Nb2O5 (space group #10), -3% uniaxial strain along [010], other dimensions held / r2SCAN (remark: doubtful) / average electron effective mass 0.75 m_e; vs measured: Nb2O5 (α): electron mass 4 m_e (oxygen-deficient, n-type, Seebeck effect)
YSc2In2N5 (space group #160), +1.6% biaxial strain in the (0001) plane / LDA / average electron effective mass 0.36 m_e
Lu2YSc3O9 (space group #156) / AM05 / average electron effective mass 1.40 m_e
tetragonal perovskite PbTiO3, at 8 GPa / r2SCAN (remark: doubtful) / average electron effective mass 0.77 m_e
Mg2Zn3O5 (space group #160), at 4 GPa / mBJ / average electron effective mass 0.39 m_e
Cd4HfSnO8 (space group #10), at 5 GPa / PBEsol / average electron effective mass 0.18 m_e
Al2O3 (space group #160) / PBE+D4 / average electron effective mass 0.36 m_e
rhombohedral Ba2BiTaO6, -3% biaxial strain in the (0001) plane / PBEsol / average electron effective mass 0.51 m_e
LaYAl2O6 (space group #123) / optB88-vdW / average electron effective mass 0.55 m_e
Ge2SiN4 (space group #6), +3.6% shear strain between [001] and [010] / r2SCAN / average electron effective mass 0.33 m_e
WO3 (space group #221), -3% uniaxial strain along [110], other dimensions held / PBE (remark: doubtful) / average electron effective mass 0.24 m_e; vs measured: unstrained WO3 (P21/c): electron mass 0.9 m_e (298 K, approximate value)
GeSi3O8 (space group #5), +2.4% biaxial strain in the (001) plane / PBEsol / average electron effective mass 0.61 m_e
CsCa4AsO3 (space group #187) / PBE / average electron effective mass 0.36 m_e
Ba2LaTaO6 (space group C2/m), -2% biaxial strain in the (001) plane / PBEsol / average electron effective mass 0.74 m_e
InScO3 (space group C2/m) / PBEsol / average electron effective mass 0.41 m_e
ScAgSe2 (space group #19), on the lattice of LuAgSe2 / PBEsol / average electron effective mass 1.04 m_e
GaAl3P4 (space group #9) / PBEsol (remark: doubtful) / average electron effective mass 0.33 m_e
ScGaSi2O7 (space group #5), on the lattice of ScInSi2O7 / mBJ / average electron effective mass 1.51 m_e
SrCaMg4Bi4 (space group #10) / PBEsol / average electron effective mass 0.04 m_e
InYAl2N4 (space group #111), +1.5% biaxial strain in the (110) plane, other dimensions held / PBE / average electron effective mass 0.21 m_e
Mg2N2O7 (space group #12) / PBEsol / average electron effective mass 0.68 m_e
GaAlO3 (space group Cm) / BLYP+D3(BJ) / average electron effective mass 0.33 m_e
marcasite-type RuAs2 (space group Pnnm), +3% biaxial strain in the (001) plane / PBE / average electron effective mass 0.70 m_e
Sb2S2Te (space group #109) / LDA (remark: doubtful: it relaxed to a cell whose proportions differ from the given one's by over 8%) / average electron effective mass 0.29 m_e